crystal & system & functional & remark & result \\
\hline
hydroxylated α-cristobalite SiO$_{2}$(101) (single silanols, 4.9 OH/nm²) & C atom (in C4H11HfO2; bonded to 2 H, O and C; one of 2 alike) of the adsorbed product of the step O-Hf(OEt)3* → O-HfH(OEt)2* + MeCH=O (earlier: Hf(OEt)4 monomer binds at O-H and loses OEt as EtOH), coverage 0.61 per nm² & r2SCAN on r2SCAN+rVV10 geometries & the product may have lower forms & ground-state q$_{Bader}$(C) 0.56 e; Bader charge of C with the core hole (hole charge included) -0.52 e; core-hole-induced increase in the adsorbate's Bader electron count (overestimates CT) 0.09; CLS_max − CLS_min for C 1s over like atoms (initial state) 0.06 eV \\
clean m-HfO$_{2}$(001) & C atom (bonded to 3 C and Ru) of intact adsorbed Ru(EtCp)2, coverage 0.95 per nm² & r2SCAN on r2SCAN+rVV10 geometries & the surface is metastable, as it has a lower form; partly dissociated, with a bond stretched by over 18%; a bond of the surface opens & ground-state q$_{Bader}$(C) -0.07 e; Bader charge of C with the core hole (hole charge included) -1.14 e; core-hole-induced increase in the adsorbate's Bader electron count (overestimates CT) 0.21 \\
clean AlN(10-10) slab & C atom (in C4H10AlO; bonded to 3 H and C; one of 2 alike) of reacted AlMe2(OiPr) (split into C4H10AlO (on Al and N) and CH3 (on Al)), coverage 0.59 per nm² & r2SCAN on r2SCAN+rVV10 geometries & other products may be lower & ground-state q$_{Bader}$(C) -0.01 e; Bader charge of C with the core hole (hole charge included) -1.11 e; core-hole-induced increase in the adsorbate's Bader electron count (overestimates CT) 0.11; CLS_max − CLS_min for C 1s over like atoms (initial state) 0.28 eV \\
hydroxylated α-Al2O3(0001), with 15.3 bridging OH per nm² & C atom (in a molecule with no bond to the surface; bonded to 3 C and Ru; one of 3 alike) of intact adsorbed (2,4-dimethylpentadienyl)(ethylcyclopentadienyl)ruthenium, coverage 0.73 per nm² & r2SCAN on r2SCAN+rVV10 geometries & - & ground-state q$_{Bader}$(C) -0.06 e; Bader charge of C with the core hole (hole charge included) -1.18 e; core-hole-induced increase in the adsorbate's Bader electron count (overestimates CT) 0.06; CLS_max − CLS_min for C 1s over like atoms (initial state) 0.25 eV \\
clean W(110) surface & C atom (bonded to 3 H and C) of intact adsorbed BuSH, coverage 0.88 per nm² & r2SCAN on r2SCAN+rVV10 geometries & at best metastable, as a reacted form is lower; the hole is probably overscreened in this small cell & Bader charge of C with the core hole (hole charge included) -1.11 e; core-hole-induced increase in the adsorbate's Bader electron count (overestimates CT) 0.37 \\
TiN(111) with a full NH adlayer extending the nitrogen sublattice & C atom (in C6H18N3Ti; bonded to 3 H and N; one of 2 alike) of the adsorbed product of the step N-Ti(NEtMe)3* + NH3 → N-Ti(NH2)(NEtMe)2* + HNEtMe (earlier: Ti(NEtMe)4 binds at N-H and loses NEtMe as HNEtMe), coverage 1.08 per nm² & r2SCAN on r2SCAN+rVV10 geometries & an idealized termination; the product may have lower forms & ground-state q$_{Bader}$(C) 0.37 e; CLS_max − CLS_min for C 1s over like atoms (initial state) 0.20 eV \\
0.25 ML O(hcp)/Ru(0001)-(2×2) & C atom (bonded to 3 H and C) of intact adsorbed HNEtMe, coverage 0.99 per nm² & r2SCAN on r2SCAN+rVV10 geometries & - & ground-state q$_{Bader}$(C) 0.03 e \\
anatase TiO$_{2}$(001) hydroxylated to 4.7 terminal OH groups/nm² & C atom (in C4H10AlO; bonded to 3 H and Al) of the adsorbed product of the step O-H* + AlMe2(OiPr) → O-AlMe(OiPr)* + CH4, coverage 0.78 per nm² & r2SCAN on r2SCAN+rVV10 geometries & the real surface's full reconstruction is left out; the product may have lower forms & ground-state q$_{Bader}$(C) -0.67 e; Bader charge of C with the core hole (hole charge included) -1.36 e; core-hole-induced increase in the adsorbate's Bader electron count (overestimates CT) 0.11 \\
NH$_{2}$- and H-passivated Si(100)-2×1 (one of each per dimer, NH$_{2}$ lining one side of the row and H the other) & C atom (in C4F6; bonded to F and 2 C, and to Si of the surface; one of 2 alike) of reacted hexafluorobutadiene (turned into C4H4F6N2 (with H4N2 from the slab, on Si)), coverage 0.85 per nm² & r2SCAN on r2SCAN+rVV10 geometries & other products may be lower & ground-state q$_{Bader}$(C) 0.08 e; Bader charge of C with the core hole (hole charge included) -0.52 e; core-hole-induced increase in the adsorbate's Bader electron count (overestimates CT) 0.51; CLS_max − CLS_min for C 1s over like atoms (initial state) 0.17 eV \\
hydroxylated hexagonal La2O3(0001), with 10.0 OH per nm² & C atom (in CHO2; bonded to H and 2 O) of reacted HCOOH (split into CHO2 (on La) and H (on O)), coverage 0.83 per nm² & r2SCAN on r2SCAN+rVV10 geometries & one of several forms of this termination; the surface is metastable, as it has a lower form; other products may be lower; a little less sure, as it converged slowly & Bader charge of C with the core hole (hole charge included) 0.50 e; core-hole-induced increase in the adsorbate's Bader electron count (overestimates CT) 0.16 \\
hydroxylated monoclinic ZrO2(-111), with 4.5 bridging OH per nm² & C atom (in C7H12NZr; bonded to 3 H and N; one of 2 alike) of the adsorbed product of the step O-Zr(C5H5)(NMe2)2* → O-ZrH(C5H5)(NMe2)* + MeN=CH2 (earlier: ZrCp(NMe2)3 binds at O-H and loses NMe2 as HNMe2), coverage 0.75 per nm² & r2SCAN on r2SCAN+rVV10 geometries & the product may have lower forms & ground-state q$_{Bader}$(C) 0.35 e; Bader charge of C with the core hole (hole charge included) -0.76 e; core-hole-induced increase in the adsorbate's Bader electron count (overestimates CT) 0.15 \\
Si$_{3}$N$_{4}$(0001) (β phase, NH$_{2}$: 6.0 nm⁻², NH: 6.0 nm⁻²) & C atom (in C5H4F3O2, which has no bond to the surface; bonded to 3 F and C) of reacted trifluoroacetylacetone (enol) (split into C5H4F3O2 (with no bond to the surface) and H (on N)), coverage 0.67 per nm² & r2SCAN on r2SCAN+rVV10 geometries & other products may be lower; less sure, as electrons probably drifted into a level that the hole pulls down & Bader charge of C with the core hole (hole charge included) 0.89 e; core-hole-induced increase in the adsorbate's Bader electron count (overestimates CT) 0.06 \\